First-principles data

Compound	Case	Theory	Remark	Result
α-cristobalite SiO2(101) with 4.9 single silanols per nm²	band of the O-H stretch of hydrogen-bonded OH bonded to Si (the higher in wavenumber of 2 such; one mode per cell) at the reacting site after the step Ge-O-H* + HfCl4 → Ge-O-HfCl3* + HCl (earlier: GeCl4 binds at O-H and loses Cl as HCl, then H2O replaces the grafted group's Cl with OH, releasing HCl (three times)), 1.6 nm² cell	rev-vdW-DF2	the product may have lower forms	mean length of the bonds involved in the stretch 0.988 angstrom
a-InGaZnO₄ (6.9 OH/nm²)	band of the W-O stretch of O bonded to Ga and W (mixed with the Ga-O stretch of O bonded to Ga and W; one mode per cell) at the reacting site before the step O-H* + O-WF5* → (O)2WF4* + HF (earlier: WF6 binds at O-H and loses F as HF), cell area 1.2 nm²	r2SCAN+rVV10	one small patch, and a learned potential made the glass	mean length of the bonds involved in the stretch 1.797 angstrom; bond-parallel Cartesian force constant k∥ between the two bonded atoms 29.9 eV/Å²; contribution of the assigned motion to the band 69 %
bare β-Si3N4(0001)	band of the Si-N stretch of N bonded to two C and Si (mixed with the symmetric N-C stretch of CH3 bonded to N; one mode per cell) at the reacting site after the step SiMe3(NMe2) → SiMe3* + NMe2*, 1.5 nm² cell	r2SCAN+rVV10	the product may have lower forms	mean length of the bonds involved in the stretch 1.700 angstrom; bond-parallel Cartesian force constant k∥ between the two bonded atoms 22.7 eV/Å²; contribution of the assigned motion to the band 42 %
hydroxylated m-HfO₂(1̄11) with 2.3 terminal and 2.3 bridging OH groups per nm²	band of the O-H stretch of OH bonded to Hf (one mode per cell) at the reacting site before the step O-H* + GaEt3 → O-GaEt2* + C2H6, cell area 1.3 nm²	rev-vdW-DF2	-	mean length of the bonds involved in the stretch 0.972 angstrom